| formula | symmetry | theory | field gradient Vzz (P) [×10²¹ V/m²] | field gradient's asymmetry (P) |
|---|---|---|---|---|
| Ru₄Al₃P | Pmmm, orthorhombic | r²SCAN | -3.08 | 0.76 |